{"formula": "Si on Ga's site with added H near the interface of Al2O3 on cation-terminated In0.5Ga0.5As(001)", "case": "In0.5Ga0.5As side, 3.7 Å from interface 1, i.e. the upper (001) face of In0.5Ga0.5As with cation termination meeting Al2O3", "xc": "HISS", "remark": "one site in one model; the passivant doesn't stay bonded at the defect; includes a wider rearrangement of the stack; the same calculation in HSE06 missed its lab check", "transition level above valence band of In0.5Ga0.5As (+2/0) [eV]": 0.59}
{"formula": "V_As near the In0.5Ga0.5As/InP(001) interface, with the In0.5Ga0.5As pseudomorphic", "case": "z = 6.6 Å into In0.5Ga0.5As, with z = 0 at interface 1, site surrounded by 2 Ga and 2 In nearest neighbours", "xc": "HISS", "remark": "one site in one model; one charge is only metastable; the same calculation in HSE06 missed its lab check", "transition level above valence band of In0.5Ga0.5As (+3/+1) [eV]": -0.08, "transition level above valence band of In0.5Ga0.5As (+2/+1) [eV]": -0.36, "transition level above valence band of In0.5Ga0.5As (+1/0) [eV]": 0.99}